First-principles data

[r2SCAN] a-InGaZnO4 obtained at a quenching rate of 270 K ps⁻¹, Zn atom (bonded to 4 O; to 5 O without the defect; 2.21 Å from the defect) at interstitial H (charge -1; as a hydroxyl; nearest metals Zn at 2.2 Å, Zn at 2.3 Å, In at 2.5 Å, In at 2.6 Å and In at 2.7 Å) (remark: such values missed their lab check; a learned potential made the glass; metals trap two of the electrons, and in HSE06 such forms are almost never as stable as charge +1; includes a lasting rearrangement of the glass): ⁶⁷Zn quadrupolar coupling constant C_Q = -21.5 MHz, η (EFG) = 0.63
[HSE06 on r2SCAN geometries] amorphous In-Zn oxide (In:Zn = 1:3), Zn atom (bonded to 4 O; 3.80 Å from the defect) at an O vacancy (charge 0; the missing O was bonded to 1 In and 3 Zn; nearest metals Zn at 1.7 Å, In at 1.9 Å, Zn at 2.1 Å, Zn at 2.4 Å and Zn at 3.2 Å) (remark: such values missed their lab check; a learned potential made the glass; it may ionize in a larger cell; the sign means little, as η is near 1): ⁶⁷Zn quadrupolar coupling constant C_Q = 14.6 MHz
[r2SCAN] a-InGaZnO (In:Ga:Zn = 3:1:2), Zn atom (neighbours O at 1.87, 1.97 and 1.99 Å; H at 1.91 Å; nearest metal In at 3.02 Å; 1.91 Å from the defect) at an O vacancy holding one H (charge +1; as H on metal; the missing O was bonded to 3 In and 1 Zn; nearest metals Zn at 2.0 Å, In at 2.2 Å, In at 2.5 Å, In at 2.5 Å and In at 3.6 Å) (remark: such values missed their lab check; a learned potential made the glass; the sign means little, as η is near 1): ⁶⁷Zn quadrupolar coupling constant C_Q = 34.3 MHz, η (EFG) = 0.94
[r2SCAN] a-InGaZnO (In:Ga:Zn = 4:2:3), Zn atom (bonded to 5 O; 3.73 Å from the defect) at interstitial H (charge +1; as a hydroxyl; nearest metals Zn at 2.3 Å, In at 2.6 Å, In at 2.6 Å, Zn at 2.6 Å and In at 3.0 Å) (remark: such values missed their lab check; a learned potential made the glass; the structure isn't a minimum in HSE06; includes a lasting rearrangement of the glass): ⁶⁷Zn quadrupolar coupling constant C_Q = -14.1 MHz, η (EFG) = 0.85
[LAK on r2SCAN geometries] a-GaZnO (Ga:Zn = 2:1), Zn atom (bonded to 4 O at 1.88 to 1.99 Å), defect-free quenched configuration #1 (remark: such values missed their lab check; a learned potential made the glass): ⁶⁷Zn quadrupolar coupling constant C_Q = 14.3 MHz
[HSE06 on r2SCAN geometries] a-InGaZnO (In:Ga:Zn = 5:1:3), Zn atom (with a share of the trapped electrons; neighbours O at 1.97, 2.02 and 2.04 Å; nearest metal Zn at 2.51 Å; 1.67 Å from the defect) at an O vacancy (charge 0; the missing O was bonded to 2 In and 2 Zn; nearest metals Zn at 1.7 Å, Zn at 1.8 Å, In at 2.4 Å, In at 2.7 Å and Zn at 2.7 Å) (remark: such values missed their lab check; a learned potential made the glass): ⁶⁷Zn quadrupolar coupling constant C_Q = -10.7 MHz, η (EFG) = 0.10
[HSE06 on r2SCAN geometries] a-InGaZnO (In:Ga:Zn = 1:1:4), Zn atom (bonded to 4 O; 2.51 Å from the defect) at interstitial H (charge -1; as H on metal; nearest metals Zn at 1.7 Å, In at 1.9 Å, Zn at 2.5 Å, In at 2.9 Å and Zn at 3.2 Å) (remark: such values missed their lab check; a learned potential made the glass; usually not the lowest form at this charge): ⁶⁷Zn quadrupolar coupling constant C_Q = -17.9 MHz
[HSE06 on r2SCAN geometries] a-InGaZnO (In:Ga:Zn = 2:2:1), Zn atom (bonded to 4 O; 2.75 Å from the defect) at interstitial H (charge -1; as a hydroxyl; nearest metals Zn at 2.5 Å, In at 2.7 Å, Zn at 2.7 Å, In at 3.0 Å and Ga at 3.1 Å) (remark: such values missed their lab check; a learned potential made the glass; metals trap two of the electrons, and in HSE06 such forms are almost never as stable as charge +1): ⁶⁷Zn quadrupolar coupling constant C_Q = 13.9 MHz